Simulation summary

copper germanium selenide (space group Cm)
functional: SCAN
mean density of states in a window of roughly ±0.4 eV centred on EF: 0.384 states/eV per atom

bismuth scandium oxide (space group P4mm), constrained to the BiFeO3 lattice
functional: rev-vdW-DF2
mean nearest-neighbor separation: 2.041 Å
mean distance between the scandium site and the 5 closest atoms: 1.999 Å